Calculated properties

C₁₄H₁₃BrO₄ (No. 2) | r2SCAN+rVV10 | electron effective mass: 8.60 m_e
TlBi₂O₄Cl (No. 123) | r²SCAN | electron effective mass: 0.32 m_e